DFT results

Ba4Zr3O10 [I4/mmm]
functional: SCAN
remark: doubtful
hole mass (harmonic mean over directions): 1.488 m_e

triclinic C6H5FN2 [P-1]
functional: r2SCAN+D3(BJ)
remark: doubtful
hole mass (harmonic mean over directions): 4.395 m_e